- CaBe8N6 [C2/m]: DFT (r2SCAN) formation energy from the elements -1.18 eV/atom
- monoclinic TiMgCu2O4 [P2/c, no. 13]: DFT (r2SCAN) formation energy from the elements -2.20 eV/atom
- beta-Ag2Te [P2_1/c, no. 14]: r2SCAN+rVV10 formation energy from the elements -0.08 eV/atom; vs lab value: formation enthalpy -36 kJ/mol (298.15 K)
- Nd2Hf2O7 [Fd-3m]: DFT (r2SCAN) formation energy from the elements -3.83 eV/atom